Simulation summary

With SCAN, we obtain for TiTaCN [No. 123] (remark: doubtful: it includes the strain energy of another functional's geometry) a formation energy of -1.25 eV per atom.